Crystal; Symmetry; Case; Functional; Remark; Result; observed
HfZrO4; Pc; Pt on Hf's site, net spin 1 μB at charge -1 and 0 μB at charge -2, in a metastable form at charge -1; r²SCAN; such values missed their lab check; PL FWHM (0 K, electron capture, initial charge -1) 0.54 eV; -
B2 NiAl; Pm-3m; -; optB88-vdW//rev-vdW-DF2 in VASP; -; formation energy from the elements -0.66 eV per atom; formation enthalpy -117.6 kJ/mol (298 K, solid alloy from solid Ni and Al)
gaseous trichloro(propyl)silane (Si(nPr)Cl3); -; Si atom (bonded to C and 3 Cl), isolated molecule; r²SCAN ΔSCF on r²SCAN+rVV10 geometries; -; "E_B(Si 2p3/2) (E_vac = 0, calibrated to one experimental line) 108.90 eV; Si 2p3/2 core-level shift with respect to Si bound to 4 H atoms in gaseous SiH₄ 1.80 eV; initial-state term of ΔE_B(Si 2p3/2) relative to Si attached to 4 H in SiH₄ gas 2.55 eV; Si 2p3/2 core-level shift minus its initial-state part, relative to Si bonded to 4 H in gas-phase SiH₄ -0.75 eV"; -
reaction of adsorbed TaF₅ with adsorbed H to form adsorbed TaF₄ and adsorbed HF on the Si-terminated (101̄2) facet of TaSi₂; -; -; RPBE//rev-vdW-DF2; the barrier may be too low, as DFT didn't follow the whole path; transition-state energy relative to the separately adsorbed reactants 1.52 eV; -
reaction Mo(CH2CHCH2)Cp(CO)2* → Mo(CH2CHCH2)(CO)2* + (Cp)* on Mo(110) precovered with 4.6 H per nm²; -; periodic surface cell of 1.75 square nanometres; rev-vdW-DF2; DFT didn't follow the whole path; "Mo-C bond length in the transition state (breaking bond) 2.42 Å; magnitude of the TS imaginary frequency with the slab atoms held fixed 61 1/cm; net adsorbate charge at the transition state from Bader analysis -3.06 e; ZPE difference between transition state and initial state -0.11 eV"; -
gas-phase abstraction reaction of ZrCl₄ with CH₃ to give ZrCl₃ and CH₃Cl; -; -; ωB97M-V//ωB97X-D3(BJ); this method missed its lab check on transition metals' reaction enthalpies; "enthalpy of reaction at 298 K 115.9 kJ mol⁻¹; reaction free energy ΔG at 100 °C and 1 bar 109.4 kJ mol⁻¹; reaction free energy ΔG at 200 °C and 1 bar 108.2 kJ mol⁻¹; reaction free energy ΔG at 300 °C and 1 bar 107.3 kJ mol⁻¹; reaction free energy ΔG at 400 °C and 1 bar 106.6 kJ mol⁻¹"; -
SiClI₃* → SiClI₂* + I* on Si-terminated TiSi(210) (b < c < a); -; -; optB88-vdW//rev-vdW-DF2; "not checked against measurements; an adsorbate has partly split"; ΔE_r (each adsorbed species calculated separately) -0.73 eV; -
TiO₂ (amorphous); -; reaction Ti-O + HF → Ti-F + H-O of one molecule with one Ti-O bond, at one Ti–O–Ti linkage of 138°, 1.79 Å breaking bond selected for a low-energy final state, target Ti bonded to 5 O, leaving O to 2 Ti; rev-vdW-DF2 on r²SCAN+rVV10 geometries; "the same calculation in r2SCAN+rVV10 missed its lab check on reaction energies; a learned potential made the glass; other bonds change too; the search is unsure in glasses with a metal; the attacked bond doesn't fully break"; reaction energy relative to the gas-phase molecule and the pristine glass (negative = exothermic) -1.10 eV; -
hafnon (HfSiO₄); -; substitutional Sb impurity at the Hf site, charge -1, atom: O with 1 Si at 1.61 Å, 1 Hf at 2.16 Å and 1 Sb at 2.24 Å, 2.2 Å from the defect; r²SCAN ΔSCF; such values missed their lab check; "O 1s BE shift vs. pristine crystal -0.76 eV; initial-state O 1s binding-energy shift with respect to the pristine crystal -0.60 eV; screening contribution to the O 1s binding-energy shift with respect to the pristine crystal -0.16 eV"; -
HCOOH on AlN(0001), top Al atoms three-quarters NH₂-terminated and one-quarter NH₃-terminated; -; coverage 1.00 × 10¹⁴ cm⁻², molecular state; ωB97M-V//r²SCAN+rVV10; "not checked against measurements; the slab has an unscreened polarization field; at best metastable, as a reacted form is lower in r2SCAN+rVV10"; electronic adsorption energy ΔE_ads, exothermic negative -0.56 eV; -
bare Cu(111) surface; -; "reaction [C4H9S]* + Hf(OiPr)4 → OiPr* + [C4H9S]Hf(OiPr)3 (Hf(OiPr)4 = tetraisopropoxohafnium) at a full inhibitor layer of butanethiol (bound by BuSH → C4H9S* + ½ H2; 6.1 per nm²), less one molecule per cell,, 1.48 nm² periodic slab model"; r²SCAN+rVV10; "not checked against measurements; a higher saddle may lie on the way; a surface atom is drawn up, over an unknown barrier; an inhibitor lifts off the surface, over an unknown barrier; from a constrained structure, not a true saddle; the true top may be higher"; "E_TS − E(separated reactants) 2.31 eV; ΔE‡ (from the adsorbed state) 3.22 eV"; -
bare TiN(100); -; "F atom (in C4F6; bonded to C; F-C 1.35 Å; one of 2 alike) of reacted octafluorocyclobutane (split into C4F6 (on Ti) and 2 × F (on Ti)), coverage 0.86 per nm²"; RPBE ΔSCF on r²SCAN+rVV10 geometries; "not checked against measurements; other products may be lower; a charge-transfer final state, so the main line may lie higher"; F 1s core-electron binding energy shift (ΔCEBE) relative to F bound to C in an isolated C₄F₈ molecule once the adsorbate-free substrate's work function is added -3.29 eV; -